| formula | system | method | remark | energy of the segregated solute minus that of the solute on a substitutional site in bulk Mo [eV] |
|---|---|---|---|---|
| Y segregated at the Σ5 (310)[001] symmetric tilt grain boundary in bcc Mo | Mo substitutional site, 2.1 Å off the boundary plane, 1 solute/0.78 nm² | r²SCAN | this method missed its lab check | -0.33 |